Computed values

Q: What does HSE06 ΔSCF on r2SCAN geometries give for the H–Cl complex (H_i–Cl_S) in 2H-WS2 (2H polytype, at the measured lattice, charge 0, atom: W with 1 H at 1.62 Å and 5 S at 2.38 to 2.39 Å, 1.6 Å from the defect) (remark: such values missed their lab check, which had only other elements)?
A: The binding-energy shift of the W 4f photoemission peak from its position in the defect-free material is -0.68 eV.